Calculated properties

At the r2SCAN level, Mn₂Mg₃N₄ (space group P2/m, monoclinic) shows a computed energy gap of 0.00 eV.

According to r2SCAN+rVV10, W₃O₄Se₂ (space group P6₃/m, hexagonal) has a computed energy gap of 1.45 eV.

According to HSE06, BaMn4F12 (space group P4/mmm) has a computed energy gap of 0.00 eV.

According to HSE06, MoNbO₃BrF₄ (space group P1̄, triclinic) has a computed energy gap of 2.91 eV.

According to HSE06, ordered Cs₁.₇₅K₀.₂₅TlMnBr₃Cl₃ (space group Cm, monoclinic) has a computed energy gap of 0.71 eV.

At the r2SCAN level, SrMo2O4 (space group P-1) shows a computed energy gap of 1.06 eV.

At the r2SCAN level, Gd2TaO5 (space group P21/c) shows a computed energy gap of 1.16 eV.

According to HSE06, Y2O2(CN2) (space group Immm) has a computed energy gap of 4.95 eV.

According to r2SCAN, Pd₇CoSi₄ (space group P6̄2m, hexagonal) has a computed energy gap of 0.00 eV.

According to r2SCAN, Nb3N4 (space group P-3) has a computed energy gap of 0.00 eV.

At the r2SCAN level, HfB (space group Cmcm, orthorhombic) shows a computed energy gap of 0.00 eV. Measurements on HfB (cubic, Fm-3m) find a band gap of 0 eV (a metal, no gap).

According to r2SCAN+rVV10, Cr₂PtRb₂Se₄ (space group Fmmm, orthorhombic) has a computed energy gap of 1.10 eV.

According to r2SCAN+rVV10, Mn₂Nb (space group I4/mmm, tetragonal) has a computed energy gap of 0.00 eV.

At the PBEsol level, CoY₂N₂ (space group I4/mmm, tetragonal) shows a computed energy gap of 0.00 eV.

According to HSE06, CuCd2AlSe4 (space group I-42m) has a computed energy gap of 1.76 eV.

According to r2SCAN, YTa3V2Fe12 (space group I-4m2) has a computed energy gap of 0.00 eV.